According to r²SCAN, a KHg₄Ga₅S₁₂(010) slab [P1, No. 1] (different surface termination) has a surface formation energy of 0.44 J/m².